Simulation summary

HSE06 on r²SCAN+rVV10 geometries predicts that B3-type AlN with cation-site occupancies of 25% Mg and 25% Hf (stress-free, one quasi-random Al24Mg12Hf12N48 cell) (remark: not checked against measurements) has an E<sub>VBM</sub> − E<sub>VBM</sub>(wurtzite), aligned at the anions of 0.35 eV and a ΔCBM vs. wurtzite, anion alignment of -1.08 eV.
HSE06-D3(BJ) on r²SCAN+rVV10 geometries gives a two-layer PtSSe-on-GaS stack in AbbA CbA order, S-Pt-Se from the bottom within PtSSe (sites lettered from the bottom, anions in capitals, strained to a common lattice) (remark: not checked against measurements; sensitive to the layer spacing, which this method didn't relax) a ΔE vs. AbbA BaC stacking of -17.93 meV per unit cell.
rev-vdW-DF2 predicts that an adlayer of tmeda on Al-terminated NiAl(100) (1.49 nm² cell, tmeda: tetramethylethylenediamine) (remark: lies above a mixture of thinner and denser layers in rev-vdW-DF2) has an eΦ at an adsorbate coverage of 2.0 per nm² of 1.86 eV and a mean net charge per adsorbate from Bader analysis, coverage 2.0 per nm² of -0.38 e.
r²SCAN+rVV10//rev-vdW-DF2 predicts that the loss of one H atom from adsorbed CH<sub>3</sub>CH<sub>2</sub>OH to the Mo(110) surface, leaving CH<sub>3</sub>CH<sub>2</sub>O* and H*, at a (CH<sub>3</sub>)<sub>3</sub>CN precoverage of 2.9 per nm² (1.75 nm² cell) (remark: not checked against measurements) has a reaction energy at infinite separation of the adsorbed species of -1.70 eV.
r²SCAN+rVV10 predicts that the band of the skeletal bend at C bonded to two C, Co and N (mixed with the Co-C stretch of C bonded to two C, Co and N; the highest in wavenumber of 3 such; one mode per cell) at the reacting site after the step aniline → NHPh* + H* (aniline dissociates at a bond to H) on adsorbate-free Co(0001) (0.8 nm² cell) (remark: such values missed their lab check in r2SCAN+rVV10; the product may have lower forms) has a harmonic normal-mode frequency of 660 cm-1.
r2SCAN meta-GGA gives Si solute at the Σ13 (510)/[001] symmetrical tilt grain boundary of fcc Al (most stable interstitial site that displaces no host atom, one solute atom per 1.22 nm²) (remark: this method missed its lab check) a segregation energy from substitutional solution in bulk aluminum (negative when the solute is bound) of -0.30 eV.
r²SCAN with half a core hole predicts that an O atom (neighbours Zn at 2.04 Å (which has 4 O), In at 2.07 Å (6 O), In at 2.24 Å (5 O), In at 2.29 Å (5 O); 2.71 Å from the defect) at an O vacancy (charge 0; the missing O was bonded to 3 In; nearest metals In at 1.3 Å, In at 1.9 Å, In at 2.6 Å, In at 3.6 Å and Zn at 3.8 Å) in amorphous In-Ga-Zn-O (In:Ga:Zn = 3:1:2) (remark: such values missed their lab check; a learned potential made the glass) has a chemical shift of the O K absorption edge onset vs. the same atom with the defect absent of -0.70 eV and a change in oxygen K-edge X-ray absorption centroid energy from that of the same atom without the defect of -0.15 eV.
PBEsol ΔSCF on r²SCAN+rVV10 geometries predicts that a Cl atom (bonded to Zr; one of 2 alike) of intact adsorbed ZrCl4 on clean p(2×2)-reconstructed Si<sub>0.5</sub>Ge<sub>0.5</sub>(100) surface with asymmetric dimers (coverage 0.82 per nm²) (remark: its lab check passed, but had no case like this; one random arrangement of the alloy) has a Cl 2p3/2 binding energy (referenced to the vacuum level of the adsorbate-free surface, calibrated to one measured line) of 203.41 eV.
RPBE//rev-vdW-DF2 gives CH<sub>2</sub>CH<sub>2</sub>OH adsorbed on Ir(111) with a precoverage of 7.8 CO nm⁻² (1.03 nm² cell) (remark: the same calculation in rev-vdW-DF2 missed its lab check on clean surfaces; the layer rearranges into a higher form than its reference, and a lower one may exist) an E<sub>f</sub> [CH<sub>4</sub>(g)/H<sub>2</sub>O(g)/H<sub>2</sub>(g) reference] of 3.77 eV and an adsorption energy difference from the bare surface (positive if weaker) of 1.37 eV.
ωB97M-V/SMD//B3LYP-D4 predicts that the second TS of Si-O bond breaking in the low-k organosilicate model cluster Si(OSiH<sub>3</sub>)(CH<sub>3</sub>)<sub>2</sub>-OSiH<sub>3</sub> by H<sub>2</sub>PO<sub>4</sub>⁻ in aqueous solution (3 further explicit waters, etchant at 1 mol/L, associative path; at this point: Si-O breaks and H transfer) has a Si-O Wiberg bond order (bond to the leaving group) of 0.33, an IAO net charge q(Si) of the central atom of 1.65 e and an IAO-derived partial atomic charge on the O being displaced of -1.00 e.
CCSD(T)//ωB97X-D3(BJ) gives the gas-phase dissociative electron attachment e⁻ + YCl2(NMe2) → YCl(NMe2)⁻ + Cl (remark: not checked against measurements) a thermodynamic threshold (T = 0 K) of 4.16 eV.
r2SCAN meta-GGA gives interstitial O near the SiO<sub>2</sub>/4H-SiC interfaces on both polar faces (model 3) (4.6 Å into the 4H-SiC from interface 1, the Si face, (0001), of 4H-SiC against SiO2, bonded to 1 C + 1 Si at charge 0, bonded to 3 Si at charge -2) (remark: one site in one model; the same calculation in HSE06 missed its lab check) a Fermi level above the 4H-SiC VBM at which charge states 0 and -2 have equal formation energy of 2.34 eV.
r2SCAN meta-GGA gives Mo solute at a Σ27 [1-10](115) symmetric tilt GB in FCC Cu (one solute atom per 1.00 nm²) (remark: this method missed its lab check) a min E<sub>seg</sub> vs. substitutional solute in bulk Cu (E<sub>seg</sub> < 0: segregation favored) of -0.46 eV.
r²SCAN ΔSCF predicts that an O atom (of a hydroxyl; neighbours Ga at 1.86 Å (which has 4 O), Zn at 1.97 Å (4 O); H at 1.018 Å; 1.02 Å from the defect) at interstitial H (charge +1; as a hydroxyl; nearest metals Ga at 2.2 Å, Zn at 2.3 Å, Zn at 2.3 Å, Zn at 2.7 Å and Zn at 2.8 Å) in amorphous In-Ga-Zn-O (In:Ga:Zn = 1:3:6) (remark: a learned potential made the glass; includes a lasting rearrangement of the glass; without the cell's charged background, about 0.2 eV higher per unit of positive charge) has an O 1s core-level binding energy shift relative to the O average in the defect-free film of 1.15 eV.
DFT-LDA predicts that wurtzite ZnO with Co on 8.33% of the cation sites (stress-free, one quasi-random Zn44Co4O48 cell, uniform polarization reversal through the layered hexagonal structure) (remark: not checked against measurements; a structure has almost no gap, so the k-mesh may be too coarse) has a ΔE<sub>sw</sub> (switching barrier) of 121.0 meV per formula unit and a total energy change on polarization reversal with the dopant configuration frozen of -0.2 meV per formula unit.
harmonic transition-state theory on rev-vdW-DF2 predicts that the reaction Cu(acac)2* → Cu(CH3C(O)CHC(CH2)O)(acac)* + H* on Al-terminated θ-CuAl2(001) precovered with 2.7 C2H5 per nm² (1.83 nm² cell, acac: acetylacetonate) (remark: this method missed its lab check on clean surfaces' barriers; the surface itself rearranges; it may split as it lands; may be too fast, as any rise to the separated fragments isn't counted) has a log10 of the forward rate coefficient in s⁻¹ at 200 °C of 3.4, a log10 of the forward rate coefficient in s⁻¹ at 300 °C of 5.1 and a log10 of the forward rate coefficient in s⁻¹ at 400 °C of 6.3.